Calculated properties

formula & space group & system & method & remark & result \\
\hline
gaseous AlEtCl2 & - & name: dichloro(ethyl)aluminium & binary-encounter-Bethe (BEB) theory on G0W0 levels//ωB97X-D3(BJ) & not checked against measurements & electron-impact ionisation rate coefficient for Maxwellian electrons at kT = 2 eV 2.6e-16 m³/s; electron-impact ionisation rate coefficient for Maxwellian electrons at kT = 3 eV 2.6e-15 m³/s; electron-impact ionisation rate coefficient for Maxwellian electrons at kT = 5 eV 2e-14 m³/s; electron-impact ionisation rate coefficient for Maxwellian electrons at kT = 10 eV 1.1e-13 m³/s \\
Mg$_3$CdTe$_4$ & P$\bar{4}$3m, cubic & Au interstitial (Au$_\text{i}$), an ordered alloy & DFT-HSE06 & a lower state may be missing; spin-orbit coupling matters here, and is left out; less sure for a partly filled d or f shell; the host's gap may be too narrow; this method missed its lab check & trap level E$_t$ − E$_v$ (+/-) 2.09 eV; trap depth E$_c$ − E$_t$ (+/-) 0.66 eV \\
(110) ZnF$_2$ & - & ligand transfer F* + SiCl(CH3)3 → Cl* + SiF(CH3)3, which hands Cl to a top Zn atom (originally bonded to 5 F), 1.65 nm² cell & ωB97M-V//r²SCAN+rVV10 & not checked against measurements & most strongly bound state energy found, relative to the isolated reactants -1.84 eV; reaction energy from the strongest-bound state located to the separated products 1.17 eV \\
Zr substituting for Al at the Σ5 (210)[001] symmetric tilt grain boundary in CsCl-type NiAl & - & one Zr atom per 0.37 nm² of boundary, pulled along its normal at 0 K with the lateral lattice held, 88-site bicrystal 5.7 Å across at its narrowest with boundaries 14 Å apart, strain counted from the clean bicrystal's length, tension positive & DFT-PBEsol & not fully relaxed & normal stress at 15.75% elongation 13.5 GPa; normal stress at 16.5% elongation 13.6 GPa; normal stress at 18% elongation 13.3 GPa; normal stress at 21% elongation 13.6 GPa; normal stress at 24% elongation 13.8 GPa \\